Calculated properties

Crystal	Symmetry	Case	Method	Result
TaTi3Si2Ge2	Pmmm	+4.5% uniaxial strain along [010], other dimensions held	MACE-MPA-0 (machine-learned potential)	energy relative to the unstrained cell 17.26 meV/atom; uniaxial stress, positive in tension 7.843 GPa
InGaN2	P3m1	-4.5% uniaxial strain along [1-100], other dimensions held	GGA-PBE	energy relative to the unstrained cell 21.54 meV/atom; uniaxial stress, positive in tension -11.15 GPa
Ba4Bi3NaO	I4/mcm, no. 140	uniaxially strained by +2% along [001]	GGA-PBEsol	energy relative to the unstrained cell 1.639 meV/atom; uniaxial stress, positive in tension 0.774 GPa
AlNb5Ru7Ti	Amm2, no. 38	uniaxially strained by +3% along [010]	PET-OMAD-S (machine-learned potential)	energy relative to the unstrained cell 8.445 meV/atom; uniaxial stress, positive in tension 5.871 GPa
CdS2Zn	P-4m2, no. 115	(001) plane strained biaxially by -4.5%, remaining dimensions unchanged	GGA-PBE	energy relative to the unstrained cell 43.55 meV/atom; mean in-plane stress, positive in tension -7.102 GPa
cubic strontium titanium trioxide	-	uniaxially strained by +1.5% along [111]	DFT-LDA	energy relative to the unstrained cell 2.349 meV/atom; uniaxial stress, positive in tension 4.369 GPa
CdMg2O3	C2/m, no. 12	ε_biax = -0.75% in the (100) plane	GGA-PBEsol	energy relative to the unstrained cell 1.136 meV/atom; mean in-plane stress, positive in tension -2.106 GPa
Pb2STe	R-3m, no. 166	ε_biax = -1.5% in the (0001) plane	PET-OMat-S (machine-learned potential)	energy relative to the unstrained cell 2.333 meV/atom; mean in-plane stress, positive in tension -0.821 GPa
In8S2Se3Te3	P3m1, no. 156	uniaxially strained by -2.4% along [1-100]	optB88-vdW	energy relative to the unstrained cell 2.786 meV/atom; uniaxial stress, positive in tension -1.141 GPa
D019 GaTi3	P63/mmc, no. 194	ε_biax = +1.5% in the (0001) plane	r²SCAN	energy relative to the unstrained cell 5.495 meV/atom; mean in-plane stress, positive in tension 3.455 GPa
HfMo2	Fd-3m, no. 227	uniaxially strained by +0.5% along [110]	SevenNet-0 (machine-learned potential)	energy relative to the unstrained cell 0.158 meV/atom; uniaxial stress, positive in tension 0.548 GPa
Ag6InSn	P4/mmm, no. 123	(001) plane strained biaxially by -4.5%, remaining dimensions unchanged	MACE-MPA-0 (machine-learned potential)	energy relative to the unstrained cell 41.79 meV/atom; mean in-plane stress, positive in tension -8.991 GPa
AlAs3Sr3	Cmce, no. 64	uniaxially strained by -1.5% along [100]	PET-OMAD-S (machine-learned potential)	energy relative to the unstrained cell 1.416 meV/atom; uniaxial stress, positive in tension -1.097 GPa
InGaAl2AsP2Sb	Pm	+0.75% shear strain between [001] and [010]	PET-MAD-S 1.6 (machine-learned potential)	energy relative to the unstrained cell 0.094 meV/atom; shear stress 0.176 GPa
H6KLaZn	P3m1, no. 156	sheared by +4.5% between the [0001] and [1-100] axes	GGA-PBE	energy relative to the unstrained cell 2.215 meV/atom; shear stress 1.309 GPa
3C-carborundum	-	uniaxially strained by +0.75% along [110]	Vashishta (force field)	energy relative to the unstrained cell 0.599 meV/atom; uniaxial stress, positive in tension 2.463 GPa